Calculated properties

Within HSE06, interstitial H in a-InGaZnO4 cooled at a rate of 270 K ps⁻¹ (Fermi level at the conduction band minimum, against ½H2) (remark: a learned potential made the glass; not checked against measurements; some of its traps are shallow in r2SCAN, and may ionise in a larger cell) is found to have a standard deviation over sites of the formation energy (charge -1) of 0.45 eV.